{"formula": "interstitial S inside the layer in free-standing monolayer 2H-MoS2", "xc": "rev-vdW-DF2", "most stable charge with Fermi level in mid gap [e]": 0.00}
{"formula": "Fe interstitial inside the layer of free-standing monolayer 2H-MoSe2", "xc": "rev-vdW-DF2", "most stable charge with Fermi level in mid gap [e]": 0.00}
{"formula": "substitutional Ti on the W site in freestanding 2H-WSe2 monolayer", "xc": "dielectric-dependent range-separated hybrid r2SCAN", "most stable charge with Fermi level in mid gap [e]": -1, "highest stable charge [e]": 1, "lowest stable charge [e]": -2}
{"formula": "substitutional Nb on the S site in freestanding 2H-WS2 monolayer", "xc": "rev-vdW-DF2", "most stable charge with Fermi level in mid gap [e]": 0.00}
{"formula": "Cl substituting for N in free-standing single-layer h-BN", "xc": "dielectric-dependent range-separated hybrid r2SCAN", "remark": "a further charge may be stable", "most stable charge with Fermi level in mid gap [e]": 0.00, "highest stable charge [e]": 2, "lowest stable charge [e]": -1}
{"formula": "substitutional Ag on the Te site in freestanding 2H-MoTe2 monolayer", "xc": "dielectric-dependent range-separated hybrid r2SCAN", "most stable charge with Fermi level in mid gap [e]": 0.00, "highest stable charge [e]": 1, "lowest stable charge [e]": -1}
{"formula": "C interstitial within a freestanding 1T-PtSe2 monolayer", "xc": "dielectric-dependent range-separated hybrid r2SCAN", "most stable charge with Fermi level in mid gap [e]": 0.00, "highest stable charge [e]": 1, "lowest stable charge [e]": -1}